First-principles data

At the r2SCAN meta-GGA level, CoVSi (Pnma) shows a calculated E_gap of 0.12 eV.

At the r2SCAN meta-GGA level, Co2Fe2Ge (R-3m) (remark: not an altermagnet) shows a degree of spin polarisation of a current flowing in the best direction of 0.00 %, a max. AM spin splitting of 0.00 eV and an average altermagnetic spin splitting of 0.000 eV.

According to r2SCAN meta-GGA, Ir2Ti2La (I4/mmm) has a calculated E_gap of 0.00 eV.

According to r2SCAN meta-GGA, the (100) TiZrC surface (C2/m) has a work function Φ of 4.45 eV.